{"compound": "PbZnS2", "space_group": "R-3m", "method": "MS2", "remark": "doubtful: it includes the strain energy of another functional's geometry", "ΔEf [eV/atom]": -0.46}
{"compound": "intermetallic TiPtAl2", "space_group": "P4/mmm, tetragonal", "method": "PBEsol", "remark": "without LO-TO splitting", "highest phonon wavenumber at q = 0 (without LO–TO splitting) [cm⁻¹]": 386}
{"compound": "AsSeO", "space_group": "I4/mmm, tetragonal", "method": "r²SCAN", "lowest zone-center optical phonon frequency (negative if imaginary) [cm⁻¹]": -265.8}
{"compound": "intermetallic Ca2AuBi", "space_group": "Fm-3m, cubic", "system": "(001) in-plane biaxial strain of -2.25%", "method": "r2SCANh", "ΔE vs. the undeformed cell [meV per atom]": 10.05, "mean biaxial stress (tension positive) [GPa]": -2.704}
{"compound": "CdP2", "space_group": "Pna21", "method": "LDA", "remark": "doubtful: it includes the strain energy of another functional's geometry", "ΔEf [eV/atom]": -0.10}
{"compound": "HfSnPtS6 (hafnium tin platinum sulfide)", "space_group": "P3m1, trigonal", "method": "r2SCAN-L", "remark": "doubtful: it includes the strain energy of another functional's geometry", "ΔEf [eV/atom]": -0.90}
{"compound": "ordered LaAl0.5Ga0.5O3", "space_group": "R-3, rhombohedral", "method": "PBEsol", "static dielectric constant ε0": 28.9}
{"compound": "Mg7In", "space_group": "Fm-3m", "method": "HSE06", "ΔEf [eV/atom]": -0.04}